DFT results

Crystal & Space group & Theory & Result \\
\hline
Li2CeCoO4 & I-42m & r2SCAN+U & calculated direct gap E_g^dir 1.47 eV \\
K3HPo & Pm-3m & HSE06 & calculated direct gap E_g^dir 3.37 eV; calculated E_g (with SOC) 2.72 eV; calculated min. direct gap (incl. SOC) 2.72 eV \\